Calculated properties

crystal  space group  system  theory  remark  result
GeSi11  Fmm2  -  DFT-HSE06  -  calculated widest band gap in the vicinity of the Fermi level 0.792 eV; calculated highest occupied to lowest unoccupied eigenvalue gap 0.792 eV
monoclinic Au5AgPd3Mn2  No. 8  -  DFT-PBEsol  -  total magnetic moment per atom 0.77 Bohr magnetons per atom
hexagonal InCuY  No. 189  -  HISS  -  calculated bandgap energy 0.00 eV
(11-20)-oriented rhombohedral FeCuSb surface  No. 160  8.1 Å thick layer  DFT-r2SCAN  -  surface energy 1.04 J/m^2
Cs2SnSb2  C2/c  Se substituting for Sb, 1 in 12  DFT-HSE06  -  a-axis lattice constant 11.04 Å; b 15.56 Å; unit-cell edge length c 7.547 Å; average distance from the dopant site to its 2 nearest neighbors 2.941 Å; relative change in mean atomic volume -0.728 %
(100)-oriented tetragonal W4Ti surface  No. 87  10.6 Å thick layer  MACE-MPA-0 (machine-learned potential)  -  surface energy 3.29 J/m^2
trigonal Ge3N4  No. 159  substitutional Nb impurity at the Ge site (site 2 of 2), on 1 of 12 sublattice sites  DFT-r2SCAN  -  total magnetic moment per cell 1 Bohr magnetons
tetragonal NiYB4  No. 139  -  DFT-PBEsol  -  E_form -0.61 eV/atom
(010)-oriented orthorhombic TaZrCrC3 surface  No. 44  8.9 Å thick layer  DFT-HSE06  -  electronic DOS in a window of about ±0.2 eV centered on the Fermi energy 0.159 states/eV per atom; spin polarisation near the Fermi level 11.05 %; maximum site-projected spin moment 2.622 Bohr magnetons
Pt4Au5  I4/mmm  (110) surface, 18.1 Å film  r2SCAN+D3(BJ)-ATM+SOC  -  electronic DOS in a window of about ±0.2 eV centered on the Fermi energy 0.719 states/eV per atom
(100)-oriented tetragonal Hf4MgN5 surface  No. 87  10.6 Å thick layer  HSE12s  -  electronic DOS in a window of about ±0.2 eV centered on the Fermi energy 0.297 states/eV per atom
(100)-oriented orthorhombic Cd3Mg2Se2Te3 surface  No. 44  8.9 Å thick layer  r2SCAN+rVV10  doubtful: the cells may differ in a second way, such as a distortion that only some of them made, so their differences needn't come from the stated change  calculated bandgap energy 1.96 eV
(110)-oriented tetragonal WAs surface  No. 109  3.5 Å thick layer  r2SCAN+rVV10  doubtful: it includes the strain energy of another functional's geometry  surface energy 1.66 J/m^2
monoclinic InLuBa2Se5  No. 4  neutral antisite In on the Lu sublattice, relative to the pure elements, supercell of 36 atoms  PET-OMat-S (machine-learned potential)  -  E_form 3.60 eV
orthorhombic PdTa2  No. 69  substitutional Mo impurity at the Ta site, on 1 of 18 sublattice sites  r2SCAN+SOC  -  electronic DOS in a window of about ±0.4 eV centered on the Fermi energy 0.714 states/eV per atom
ScCo2ZnGe2  P-3m1  (11-20) surface, 7.9 Å film  DFT-r2SCAN  -  surface energy 1.68 J/m^2
triclinic Bi5InMg6  No. 2  -  DFT-HSE06  -  calculated bandgap energy 0.00 eV
trigonal AlYSi2  No. 164  neutral Si-site vacancy (3-fold site), relative to the pure elements, supercell of 32 atoms  WC  doubtful: it includes the strain energy of another functional's geometry  E_form 0.13 eV
Ti2Pt9Zn  P4/mmm  neutral Pt vacancy (site 2 of 4), 24-atom cell  DFT-r2SCAN  -  mean outward relaxation of the nearest neighbours around the defect -0.033 Å; largest displacement of a host atom 0.057 Å
tetragonal MnFe2GeN  No. 140  -  DFT-PBEsol  not the ground state; doubtful  electronic DOS in a window of about ±0.2 eV centered on the Fermi energy 0.817 states/eV per atom
C15 Ir2Yb  -  neutral antisite Yb on the Ir sublattice, Ir-rich environment, 24 atoms per supercell  DFT-r2SCAN  -  E_form 3.07 eV
(001)-oriented Ruddlesden–Popper NiK2F4 surface  -  13.0 Å thick layer  r2SCAN+rVV10  not the ground state  total magnetic moment per atom 0.29 Bohr magnetons per atom
L10 IrTa  -  -  r2SCAN+SOC  -  electronic DOS in a window of about ±0.2 eV centered on the Fermi energy 0.729 states/eV per atom; average band velocity magnitude at EF 6.238 10⁵ m/s
(11-20)-oriented hexagonal Ni2PdCo3 surface  No. 187  7.6 Å thick layer  EAM (force field)  -  surface energy 1.95 J/m^2
Co2Pt3Cu  P4/mmm  -  DFT-PBEsol  -  isotropic aggregate VS 2.581 km/s; Debye temperature from elastic constants 364.7 K
NiC2O4  P21/c  neutral O vacancy (2-fold site), 28-atom cell  SCAN+rVV10  not the ground state  calculated widest band gap in the vicinity of the Fermi level 1.702 eV; calculated highest occupied to lowest unoccupied eigenvalue gap 1.702 eV
CaAgF4  C2/c  neutral Ag vacancy, 24-atom cell, from the pure elements  DFT-r2SCAN  doubtful  E_form 2.58 eV
CuAg3Zn2Sn2S8  P1  -  PBEsol+D3  doubtful: it includes the strain energy of another functional's geometry  E_form -0.40 eV/atom
monoclinic Pt4Pd4Co  No. 8  -  EAM (force field)  -  Debye temperature from elastic constants 287.6 K
Mo3WSe4Te4  -  neutral antisite Mo on the Se sublattice (site 3 of 4) in a sheet, 72 atoms per supercell  DFT-HSE06  doubtful  ionization energy 5.43 eV
(11-20)-oriented rhombohedral Ni3Pt surface  No. 166  7.8 Å thick layer  DFT-HSE06  doubtful: it includes the strain energy of another functional's geometry  surface energy 1.80 J/m^2
AlCl3  -  substitutional Sn impurity at the Al site in a sheet, on 1 of 8 sublattice sites  r2SCAN+rVV10  -  energy of substitution 3.47 eV